Simulation summary

r²SCAN run on monoclinic Cu3Se2Cl2 (P2/m) finished: V_zz at the Se nucleus = 41.7 ×10²¹ V/m², asymmetry parameter η of the Se EFG tensor = 0.22, V_zz at the Cl nucleus = 6.33 ×10²¹ V/m², asymmetry parameter η of the Cl EFG tensor = 0.17, Cl quadrupolar coupling magnitude = 12.5 MHz, highest pure quadrupole resonance frequency of chlorine = 6.28 MHz
r²SCAN run on orthorhombic HoNiAl2 (Cmcm) finished: V_zz at the Ni nucleus = 2.96 ×10²¹ V/m², asymmetry parameter η of the Ni EFG tensor = 0.16, Ni quadrupolar coupling magnitude = 11.6 MHz, highest pure quadrupole resonance frequency of nickel = 5.82 MHz, V_zz at the Al nucleus = 2.16 ×10²¹ V/m², asymmetry parameter η of the Al EFG tensor = 0.17
r2SCAN+rVV10 run on MgCdSe2 (P3m1) finished: V_zz at the Mg nucleus = 0.151 ×10²¹ V/m², asymmetry parameter η of the Mg EFG tensor = 0.00, Mg quadrupolar coupling magnitude = 0.729 MHz, highest pure quadrupole resonance frequency of magnesium = 0.219 MHz, V_zz at the Cd nucleus = -0.185 ×10²¹ V/m², asymmetry parameter η of the Cd EFG tensor = 0.00
r2SCAN+rVV10 run on triclinic C4H14F4N2O2V (P-1) finished: V_zz at the V nucleus = 5.82 ×10²¹ V/m², asymmetry parameter η of the V EFG tensor = 0.40, V quadrupolar coupling magnitude = 7.32 MHz, highest pure quadrupole resonance frequency of vanadium = 1.54 MHz